Relaxed structures from a DFT study of these cases:
- bis(cyclopentadienyl)dimethylhafnium adsorbed on a full inhibitor layer of aniline (bound by aniline → C6H6N* + ½ H2; 5.4 per nm²) on bare Cu(111)
- the reaction [C6H6N]* + HfCp2Me2 → Me* + [C6H6N]Hf(C5H5)2Me (HfCp2Me2 = bis(cyclopentadienyl)dimethylhafnium) at a full inhibitor layer of aniline (bound by aniline → C6H6N* + ½ H2; 5.4 per nm²) on bare Cu(111)
- the reaction HfCp2Me2 → HfC11H13* + CH3* (HfCp2Me2 = bis(cyclopentadienyl)dimethylhafnium) at a full inhibitor layer of aniline (bound by aniline → C6H6N* + ½ H2; 5.4 per nm²) on bare Cu(111)
- bis(cyclopentadienyl)dimethylhafnium adsorbed on a full inhibitor layer of aniline (bound by aniline → C6H6N* + ½ H2; 5.4 per nm²), less one molecule per cell, on bare Cu(111)
- the reaction [C6H6N]* + HfCp2Me2 → Me* + [C6H6N]Hf(C5H5)2Me (HfCp2Me2 = bis(cyclopentadienyl)dimethylhafnium) at a full inhibitor layer of aniline (bound by aniline → C6H6N* + ½ H2; 5.4 per nm²), less one molecule per cell, on bare Cu(111)
- the reaction HfCp2Me2 → HfC11H13* + CH3* (HfCp2Me2 = bis(cyclopentadienyl)dimethylhafnium) at a full inhibitor layer of aniline (bound by aniline → C6H6N* + ½ H2; 5.4 per nm²), less one molecule per cell, on bare Cu(111)

They can include metastable forms and reference structures, such as a clean host or a free molecule. Learned potentials proposed many of the starting structures, and made any amorphous part.

A slab (C60Cu108H64HfN8), relaxed in r2SCAN+rVV10 with the first 54 atoms held:
241
Lattice="13.0813 0 0 -6.5407 11.3288 0 0 0 32.5" pbc="T T F"
Cu 2.907 0 6
Cu 7.267 0 6
Cu 11.628 0 6
Cu 0.727 1.259 6
Cu 5.087 1.259 6
Cu 9.448 1.259 6
Cu -1.454 2.518 6
Cu 2.907 2.518 6
Cu 7.267 2.518 6
Cu 0.727 3.776 6
Cu 5.087 3.776 6
Cu 9.448 3.776 6
Cu -1.454 5.035 6
Cu 2.907 5.035 6
Cu 7.267 5.035 6
Cu -3.634 6.294 6
Cu 0.727 6.294 6
Cu 5.087 6.294 6
Cu -1.454 7.553 6
Cu 2.907 7.553 6
Cu 7.267 7.553 6
Cu -3.634 8.811 6
Cu 0.727 8.811 6
Cu 5.087 8.811 6
Cu -5.814 10.07 6
Cu -1.453 10.07 6
Cu 2.907 10.07 6
Cu 1.454 0 8.056
Cu 5.814 0 8.056
Cu 10.174 0 8.056
Cu -0.727 1.259 8.056
Cu 3.634 1.259 8.056
Cu 7.994 1.259 8.056
Cu 1.454 2.518 8.056
Cu 5.814 2.518 8.056
Cu 10.174 2.518 8.056
Cu -0.727 3.776 8.056
Cu 3.634 3.776 8.056
Cu 7.994 3.776 8.056
Cu -2.907 5.035 8.056
Cu 1.454 5.035 8.056
Cu 5.814 5.035 8.056
Cu -0.727 6.294 8.056
Cu 3.634 6.294 8.056
Cu 7.994 6.294 8.056
Cu -2.907 7.553 8.056
Cu 1.454 7.553 8.056
Cu 5.814 7.553 8.056
Cu -5.087 8.811 8.056
Cu -0.727 8.811 8.056
Cu 3.634 8.811 8.056
Cu -2.907 10.07 8.056
Cu 1.454 10.07 8.056
Cu 5.814 10.07 8.056
Cu 8.68 0.001 10.065
Cu 6.526 1.209 10.092
Cu 2.172 1.281 10.141
Cu 10.897 1.256 10.1
Cu 4.346 2.5 10.089
Cu 8.713 2.52 10.086
Cu 6.489 3.748 10.097
Cu 10.893 3.745 10.092
Cu 2.182 3.779 10.114
Cu 0.014 5.043 10.08
Cu 4.326 5.005 10.137
Cu 8.743 4.994 10.134
Cu -2.227 6.276 10.098
Cu 2.191 6.316 10.126
Cu 6.561 6.272 10.091
Cu 0.022 7.543 10.132
Cu 4.369 7.539 10.081
Cu -2.193 8.79 10.073
Cu 2.173 8.797 10.077
Cu -0.041 10.042 10.131
Cu 4.386 10.038 10.066
Cu -4.354 10.054 10.116
Cu -6.519 11.318 10.099
Cu -2.229 11.304 10.129
Cu -0.023 2.474 10.16
Cu 8.72 7.541 10.156
Cu 6.54 8.745 10.169
Cu -1.436 5.035 12.027
Cu -1.443 7.498 12.045
Cu 2.914 10.156 11.977
Cu 11.629 0.005 12.066
Cu 5.082 1.215 12.072
Cu 9.414 1.222 12.085
Cu 7.253 2.443 12.069
Cu 0.714 3.76 12.077
Cu 7.256 4.924 12.06
Cu 5.123 6.247 12.058
Cu 3.029 7.662 12.134
Cu 7.263 10.013 12.082
Cu 2.825 0.077 12.199
Cu -1.454 2.53 12.241
Cu 2.956 2.61 12.175
Cu 5.113 3.74 12.247
Cu 9.426 3.66 12.237
Cu 2.847 5.165 12.187
Cu 0.701 6.298 12.243
Cu -3.616 8.785 12.172
Cu 0.795 8.796 12.172
Cu 5.156 8.817 12.232
Cu -1.55 10.031 12.158
Cu 0.672 11.304 12.23
Cu 0.688 1.239 12.278
Cu 9.434 6.21 12.25
Cu 7.276 7.432 12.3
N 3.951 3.325 13.829
N 1.889 6 13.826
N 3.899 8.609 13.774
N -2.631 9.368 13.828
N 0.551 10.056 13.761
N 1.816 0.75 13.874
N 10.765 3.307 13.856
N 8.368 6.753 13.899
H -2.342 4.312 14.045
H 7.243 4.261 13.955
H -1.533 6.865 14.008
H 3.413 9.488 13.968
H -0.34 9.599 13.961
H 3.494 4.199 14.09
H 2.329 6.89 14.056
H 7.133 9.654 14.104
H 5.175 0.912 14.217
H 2.273 1.612 14.17
H 0.713 3.596 14.246
H -3.065 10.23 14.155
H -4.3 7.614 14.253
H 11.618 0.789 14.388
H 5.13 6.26 14.359
H 8.333 0.985 14.522
C 7.574 4.654 14.924
C 1.516 0.046 15.048
C 4.317 2.722 15.044
C 8.138 5.931 15.014
C -1.692 7.38 14.963
C 4.291 8.136 15.035
C -2.255 8.662 14.986
C -5.63 10.115 15.047
C 1.077 10.351 15.036
C 4.932 1.47 15.127
C 10.899 2.693 15.11
C 1.549 5.421 15.055
C 0.959 4.159 15.152
C 4.897 6.891 15.221
C 8.205 0.256 15.321
C 11.379 1.386 15.269
H 6.958 2.866 15.916
H 0.424 8.486 15.871
C 7.392 3.849 16.037
H 3.592 9.905 16.033
H -0.922 5.726 16.077
C -1.348 6.719 16.132
C 0.87 9.448 16.087
C 4.042 3.395 16.245
H 3.565 4.364 16.207
H 10.238 4.439 16.164
C 1.829 6.111 16.247
H 2.281 7.093 16.198
H 6.796 8.429 16.177
C 4.036 8.926 16.165
C -2.458 9.248 16.243
C 7.245 9.411 16.221
C 1.867 0.591 16.294
H 2.342 1.562 16.331
C 10.625 3.434 16.269
C 8.5 6.371 16.298
H -2.904 10.231 16.295
C 5.255 0.921 16.36
H 0.236 2.623 16.437
C 0.682 3.603 16.389
H -4.136 7.351 16.412
H -0.809 11.283 16.403
C 11.608 0.867 16.534
C 5.191 6.441 16.498
C 8.508 0.598 16.629
H 5.651 5.473 16.622
H 5.461 11.194 16.628
H 8.907 1.58 16.832
C 7.751 4.306 17.301
C 8.306 5.575 17.416
C -1.538 7.325 17.37
C 4.322 8.467 17.438
C -2.094 8.598 17.411
C 1.188 9.792 17.39
C -5.475 9.961 17.448
C 4.977 1.597 17.542
C 4.37 2.845 17.472
C 10.854 2.911 17.531
C 1.545 5.55 17.481
C -4.907 11.229 17.472
C 0.971 4.288 17.564
C 4.893 7.212 17.617
C 11.359 1.624 17.676
C 1.73 11.041 17.673
H 7.609 3.675 18.171
H 1.003 9.075 18.184
H -1.256 6.803 18.277
H 4.088 9.104 18.285
H 1.935 0.359 18.408
H 4.142 3.402 18.375
H 10.636 3.522 18.401
H 8.617 5.947 18.386
H 1.781 6.113 18.379
H -2.245 9.108 18.358
H 7.448 9.398 18.362
H 5.236 1.15 18.496
H 0.744 3.836 18.522
H 5.104 6.827 18.608
H 8.502 0 18.692
H 11.548 1.208 18.659
H 7.087 7.116 19.831
H -3.658 10.252 19.802
H -6.349 11.209 19.825
H -3.384 7.697 19.856
H 5.372 8.934 20.199
C 7.725 7.116 20.702
C -3.972 7.404 20.712
C 6.398 10.822 20.774
C -3.614 10.383 20.887
C 5.69 9.616 20.973
H 2.862 0.129 21.086
H -2.621 10.043 21.207
C 0.079 0.082 22.039
C 7.338 6.796 22.03
C -3.51 7.278 22.039
Hf -5.161 9.218 22.016
H 0.629 0.991 22.225
H 6.346 6.517 22.351
H -2.507 7.48 22.382
C 5.472 9.462 22.367
H 4.948 8.648 22.845
C 8.482 6.894 22.852
C 6.039 10.581 23.021
H 8.514 6.737 23.918
C -4.38 9.686 24.062
H 6.054 10.752 24.085
H -3.356 9.314 24.171
H -4.356 10.773 24.205
H -4.962 9.269 24.891

A slab (C60Cu108H64HfN8), relaxed in r2SCAN+rVV10 with the first 54 atoms held:
241
Lattice="13.0813 0 0 -6.5407 11.3288 0 0 0 32.5" pbc="T T F"
Cu 2.907 0 6
Cu 7.267 0 6
Cu 11.628 0 6
Cu 0.727 1.259 6
Cu 5.087 1.259 6
Cu 9.448 1.259 6
Cu -1.454 2.518 6
Cu 2.907 2.518 6
Cu 7.267 2.518 6
Cu 0.727 3.776 6
Cu 5.087 3.776 6
Cu 9.448 3.776 6
Cu -1.454 5.035 6
Cu 2.907 5.035 6
Cu 7.267 5.035 6
Cu -3.634 6.294 6
Cu 0.727 6.294 6
Cu 5.087 6.294 6
Cu -1.454 7.553 6
Cu 2.907 7.553 6
Cu 7.267 7.553 6
Cu -3.634 8.811 6
Cu 0.727 8.811 6
Cu 5.087 8.811 6
Cu -5.814 10.07 6
Cu -1.453 10.07 6
Cu 2.907 10.07 6
Cu 1.454 0 8.056
Cu 5.814 0 8.056
Cu 10.174 0 8.056
Cu -0.727 1.259 8.056
Cu 3.634 1.259 8.056
Cu 7.994 1.259 8.056
Cu 1.454 2.518 8.056
Cu 5.814 2.518 8.056
Cu 10.174 2.518 8.056
Cu -0.727 3.776 8.056
Cu 3.634 3.776 8.056
Cu 7.994 3.776 8.056
Cu -2.907 5.035 8.056
Cu 1.454 5.035 8.056
Cu 5.814 5.035 8.056
Cu -0.727 6.294 8.056
Cu 3.634 6.294 8.056
Cu 7.994 6.294 8.056
Cu -2.907 7.553 8.056
Cu 1.454 7.553 8.056
Cu 5.814 7.553 8.056
Cu -5.087 8.811 8.056
Cu -0.727 8.811 8.056
Cu 3.634 8.811 8.056
Cu -2.907 10.07 8.056
Cu 1.454 10.07 8.056
Cu 5.814 10.07 8.056
Cu 8.681 0.001 10.06
Cu 6.529 1.208 10.084
Cu 2.171 1.282 10.132
Cu 10.896 1.252 10.095
Cu -0.027 2.472 10.148
Cu 4.346 2.5 10.08
Cu 8.715 2.52 10.083
Cu 6.488 3.747 10.091
Cu 10.892 3.743 10.088
Cu 2.181 3.778 10.104
Cu 0.014 5.043 10.072
Cu 4.324 5.003 10.129
Cu 8.744 4.992 10.129
Cu -2.229 6.274 10.091
Cu 2.191 6.317 10.118
Cu 6.56 6.269 10.085
Cu 0.023 7.544 10.127
Cu 4.367 7.538 10.075
Cu 8.719 7.538 10.149
Cu -2.195 8.787 10.065
Cu 2.17 8.797 10.078
Cu -0.04 10.041 10.125
Cu 4.385 10.036 10.062
Cu -4.353 10.051 10.108
Cu -6.521 11.316 10.091
Cu -2.231 11.303 10.117
Cu 6.538 8.741 10.159
Cu 5.082 1.214 12.049
Cu -1.435 5.039 12.018
Cu 5.121 6.248 12.043
Cu -1.445 7.497 12.034
Cu 2.915 10.157 11.976
Cu 11.629 0.004 12.059
Cu 9.413 1.221 12.077
Cu 7.253 2.445 12.06
Cu 0.711 3.759 12.056
Cu 7.255 4.921 12.053
Cu 3.028 7.667 12.131
Cu -1.558 10.028 12.139
Cu 7.261 10.009 12.064
Cu 2.82 0.076 12.186
Cu -1.457 2.528 12.233
Cu 2.958 2.613 12.163
Cu 5.112 3.74 12.236
Cu 9.429 3.66 12.239
Cu 2.841 5.167 12.179
Cu 9.433 6.209 12.242
Cu 0.7 6.302 12.232
Cu -3.619 8.783 12.164
Cu 0.786 8.799 12.179
Cu 5.156 8.815 12.225
Cu 0.673 11.306 12.225
Cu 0.684 1.239 12.26
Cu 7.277 7.43 12.292
N 3.956 3.33 13.821
N 1.878 6 13.819
N 3.91 8.618 13.774
N -2.63 9.365 13.822
N 0.54 10.065 13.76
N 1.806 0.755 13.857
N 10.763 3.31 13.85
N 8.372 6.75 13.894
H 7.281 4.238 13.954
H -2.319 4.315 14.038
H -1.534 6.858 14.018
H 2.319 6.889 14.049
H 3.427 9.497 13.971
H -0.369 9.646 13.961
H 2.265 1.617 14.146
H 3.5 4.204 14.082
H 7.091 9.671 14.122
H -3.064 10.228 14.147
H 5.189 0.92 14.212
H 0.698 3.594 14.248
H -4.3 7.612 14.248
H 5.159 6.275 14.341
H 11.612 0.791 14.391
H 8.34 0.98 14.527
C 7.589 4.646 14.924
C 1.509 0.06 15.037
C 4.325 2.727 15.035
C 1.536 5.422 15.049
C 8.139 5.93 15.012
C -1.698 7.377 14.968
C 4.295 8.133 15.033
C -2.259 8.66 14.983
C 1.074 10.349 15.035
C 4.942 1.477 15.12
C 10.893 2.696 15.107
C -5.649 10.134 15.054
C 0.948 4.16 15.15
C 4.906 6.889 15.208
C 8.209 0.249 15.324
C 11.372 1.39 15.27
H 6.977 2.86 15.923
H 0.41 8.486 15.864
C 7.401 3.849 16.042
H 3.577 9.884 16.05
H -0.933 5.73 16.095
C -1.359 6.723 16.143
C 0.86 9.445 16.083
C 4.043 3.399 16.236
H 3.56 4.365 16.195
H 10.227 4.445 16.156
C 1.821 6.114 16.238
H 2.271 7.096 16.185
H 6.785 8.463 16.214
C 4.02 8.904 16.173
C -2.462 9.253 16.237
C 7.243 9.442 16.241
C 1.882 0.614 16.272
H 2.361 1.583 16.292
C 10.616 3.44 16.264
C 8.481 6.383 16.297
H -2.903 10.239 16.281
C 5.263 0.93 16.355
H 0.229 2.627 16.442
C 0.674 3.607 16.39
H -4.166 7.367 16.409
H -0.799 11.293 16.4
C 11.601 0.874 16.537
C 5.182 6.419 16.482
C 8.514 0.586 16.634
H 5.646 5.452 16.597
H 5.455 11.202 16.634
H 8.915 1.567 16.84
C 7.737 4.319 17.306
C 8.279 5.593 17.421
C -1.553 7.335 17.377
C 4.277 8.418 17.443
C -2.106 8.609 17.411
C 1.177 9.784 17.388
C 4.982 1.606 17.537
C 4.371 2.852 17.465
C 10.848 2.922 17.528
C 1.541 5.557 17.476
C -5.444 9.998 17.455
C -4.868 11.262 17.459
C 0.968 4.295 17.563
C 4.849 7.162 17.609
C 11.353 1.635 17.677
C 1.727 11.029 17.675
H 7.585 3.693 18.178
H 0.984 9.067 18.179
H -1.275 6.817 18.288
H 4.007 9.028 18.298
H 2.002 0.393 18.383
H 4.14 3.41 18.365
H 10.632 3.535 18.395
H 8.562 5.981 18.393
H 1.78 6.122 18.37
H -2.26 9.126 18.353
H 7.509 9.445 18.377
H 5.241 1.162 18.491
H 0.742 3.845 18.523
H 5.032 6.753 18.596
H 11.543 1.223 18.661
H 1.961 11.312 18.695
H 6.817 7.646 19.557
H 5.585 9.935 19.627
H -3.622 7.958 19.837
H -3.561 10.57 20.023
H 0.618 0.718 20.089
C 7.373 7.532 20.474
C -4.31 7.675 20.619
C 5.769 10.386 20.59
C 0.051 0.181 20.832
C -3.617 10.57 21.117
H 2.959 0.289 21.438
H -2.704 10.08 21.475
C 6.84 7.172 21.74
C 5.217 9.977 21.832
H 5.802 6.972 21.958
C -3.981 7.417 21.967
H 4.532 9.156 21.983
Hf -5.414 9.516 21.951
C 0.018 0.457 22.215
H -2.997 7.488 22.404
H 0.577 1.23 22.72
C 7.911 7.098 22.658
C 5.705 10.846 22.833
H 7.832 6.868 23.708
H 5.487 10.787 23.887
C -4.857 9.733 24.111
H -3.896 9.251 24.316
H -4.765 10.792 24.375
H 7.499 9.299 24.808

A slab (C60Cu108H64HfN8), relaxed in r2SCAN+rVV10 with the first 54 atoms held:
241
Lattice="13.0813 0 0 -6.5407 11.3288 0 0 0 32.5" pbc="T T F"
Cu 2.907 0 6
Cu 7.267 0 6
Cu 11.628 0 6
Cu 0.727 1.259 6
Cu 5.087 1.259 6
Cu 9.448 1.259 6
Cu -1.454 2.518 6
Cu 2.907 2.518 6
Cu 7.267 2.518 6
Cu 0.727 3.776 6
Cu 5.087 3.776 6
Cu 9.448 3.776 6
Cu -1.454 5.035 6
Cu 2.907 5.035 6
Cu 7.267 5.035 6
Cu -3.634 6.294 6
Cu 0.727 6.294 6
Cu 5.087 6.294 6
Cu -1.454 7.553 6
Cu 2.907 7.553 6
Cu 7.267 7.553 6
Cu -3.634 8.811 6
Cu 0.727 8.811 6
Cu 5.087 8.811 6
Cu -5.814 10.07 6
Cu -1.453 10.07 6
Cu 2.907 10.07 6
Cu 1.454 0 8.056
Cu 5.814 0 8.056
Cu 10.174 0 8.056
Cu -0.727 1.259 8.056
Cu 3.634 1.259 8.056
Cu 7.994 1.259 8.056
Cu 1.454 2.518 8.056
Cu 5.814 2.518 8.056
Cu 10.174 2.518 8.056
Cu -0.727 3.776 8.056
Cu 3.634 3.776 8.056
Cu 7.994 3.776 8.056
Cu -2.907 5.035 8.056
Cu 1.454 5.035 8.056
Cu 5.814 5.035 8.056
Cu -0.727 6.294 8.056
Cu 3.634 6.294 8.056
Cu 7.994 6.294 8.056
Cu -2.907 7.553 8.056
Cu 1.454 7.553 8.056
Cu 5.814 7.553 8.056
Cu -5.087 8.811 8.056
Cu -0.727 8.811 8.056
Cu 3.634 8.811 8.056
Cu -2.907 10.07 8.056
Cu 1.454 10.07 8.056
Cu 5.814 10.07 8.056
Cu 8.684 0.005 10.057
Cu 6.535 1.219 10.085
Cu 2.177 1.284 10.135
Cu 10.905 1.267 10.089
Cu -0.011 2.481 10.13
Cu 4.344 2.506 10.083
Cu 8.731 2.535 10.09
Cu -2.169 3.776 10.114
Cu 2.17 3.789 10.108
Cu 6.487 3.751 10.092
Cu -0.031 5.045 10.126
Cu 4.32 5.007 10.137
Cu 8.749 5.001 10.127
Cu -2.215 6.239 10.147
Cu 2.179 6.317 10.124
Cu 6.558 6.272 10.087
Cu 0.013 7.53 10.127
Cu 4.364 7.539 10.078
Cu 8.725 7.533 10.147
Cu -2.192 8.78 10.064
Cu 2.174 8.8 10.071
Cu -0.039 10.045 10.118
Cu 4.39 10.039 10.061
Cu -4.353 10.054 10.105
Cu -6.515 11.323 10.092
Cu -2.226 11.305 10.118
Cu 6.538 8.74 10.17
Cu 7.265 4.926 12.049
Cu -1.45 7.487 12.023
Cu 2.919 10.161 11.968
Cu 11.633 0.005 12.053
Cu 5.092 1.227 12.05
Cu 9.426 1.232 12.07
Cu 7.274 2.454 12.065
Cu 0.723 3.746 12.053
Cu 5.12 6.247 12.052
Cu 3.034 7.656 12.133
Cu -3.624 8.785 12.143
Cu 0.789 8.787 12.144
Cu -1.552 10.037 12.136
Cu 7.258 10.017 12.066
Cu 2.83 0.082 12.182
Cu -1.432 2.526 12.158
Cu 2.967 2.619 12.168
Cu 5.121 3.746 12.245
Cu 9.471 3.69 12.227
Cu 2.826 5.171 12.182
Cu 9.399 6.232 12.225
Cu 0.676 6.277 12.207
Cu 5.147 8.823 12.245
Cu 0.675 11.306 12.209
Cu 0.707 1.238 12.275
Cu 7.261 7.443 12.305
N 11.009 3.482 13.744
N 0.556 10.054 13.748
N 3.955 3.335 13.843
H -1.993 4.494 13.828
N 3.855 8.603 13.792
N -2.658 9.384 13.801
N 1.842 0.746 13.902
N 1.778 6.024 13.873
N 8.385 6.773 13.925
H -0.315 9.561 13.946
H 7.284 4.284 13.976
H -1.606 6.862 13.974
H 3.376 9.489 13.965
H 3.511 4.216 14.097
H 2.181 6.94 14.067
H 7.093 9.695 14.122
H -3.086 10.249 14.123
H 5.164 0.915 14.238
H 2.322 1.598 14.185
H 11.893 1.038 14.33
H 0.746 3.575 14.313
H -4.293 7.643 14.264
H 5.058 6.258 14.413
H 8.287 1.014 14.473
C -1.707 7.405 14.922
C -2.262 8.693 14.944
C 11.028 2.893 14.996
C 7.572 4.692 14.95
C 8.137 5.972 15.041
C 1.074 10.371 15.011
C 1.542 0.045 15.072
C 4.941 1.485 15.144
C 4.334 2.743 15.053
C 1.524 5.434 15.092
C 4.255 8.159 15.055
C -5.65 10.134 15.066
C 11.524 1.591 15.193
C 1.008 4.142 15.208
C 8.181 0.291 15.28
C 4.848 6.909 15.264
H 6.918 2.917 15.936
H 0.458 8.512 15.874
H 10.051 4.524 16.023
H -0.845 5.804 16.027
H 3.607 9.963 16.027
C 10.563 3.578 16.147
C 7.352 3.9 16.064
C -1.292 6.791 16.092
C 0.889 9.482 16.079
H 3.634 4.409 16.209
H 2.221 7.142 16.225
H 6.724 8.465 16.182
C 4.033 8.978 16.175
C -2.424 9.299 16.2
C 7.203 9.431 16.237
H -2.879 10.277 16.246
C 1.936 0.55 16.327
C 4.087 3.429 16.254
C 1.83 6.135 16.293
C 8.468 6.42 16.336
C 5.28 0.952 16.379
H 2.488 1.478 16.368
H -0.789 11.312 16.424
C 11.629 1.026 16.456
H 0.617 2.487 16.495
C 0.865 3.54 16.458
C 5.166 6.491 16.546
H -4.167 7.399 16.457
H 12.068 0.042 16.556
C 8.464 0.657 16.584
H 5.622 5.524 16.682
H 8.804 1.663 16.767
C 7.664 4.368 17.337
C -1.41 7.43 17.322
C 10.572 2.958 17.413
C -1.993 8.691 17.362
C 1.201 9.847 17.377
C 4.431 2.894 17.483
C 1.678 5.559 17.527
C 8.224 5.635 17.456
C 4.337 8.546 17.454
C -5.504 9.956 17.472
C -4.872 11.193 17.503
C 5.03 1.642 17.56
C 11.176 1.698 17.585
Cu -0.844 4.09 17.588
C 1.712 11.113 17.644
C 1.198 4.234 17.651
C 4.902 7.291 17.653
H 9.977 3.405 18.198
H 7.462 3.748 18.204
H -1.028 6.962 18.219
H 1.034 9.136 18.18
H -2.1 9.226 18.3
H 4.141 9.207 18.292
H 1.995 0.295 18.445
H 4.234 3.472 18.381
H 8.472 6.028 18.437
H 1.963 6.12 18.411
H 7.382 9.399 18.381
H 5.311 1.208 18.513
H 11.202 1.224 18.559
H 1.331 3.686 18.581
H 5.155 6.942 18.649
H 8.468 0.093 18.662
H -2.07 5.183 18.974
H -3.34 7.52 19.315
H -1.263 3.835 19.89
C -1.497 4.904 19.873
H -0.576 5.49 19.918
H 9.404 2.842 20.02
C -3.225 7.569 20.387
H 7.495 4.664 20.503
H -1.039 7.917 20.621
C 9.179 3.285 20.977
H 7.787 7.257 21.13
C -2.008 7.784 21.077
C 8.174 4.247 21.232
C -4.251 7.432 21.344
Hf -2.768 5.445 21.679
C 9.836 3.002 22.191
H 10.673 2.333 22.319
C -2.282 7.784 22.461
C 8.196 4.534 22.62
C -3.668 7.551 22.631
H -0.246 5.776 22.878
H 7.542 5.222 23.134
C 9.225 3.769 23.21
H -0.771 4.11 23.16
C -1.104 5.153 23.152
H -1.562 7.916 23.252
H -4.188 7.492 23.575
H 9.514 3.783 24.249
H -1.363 5.41 24.185
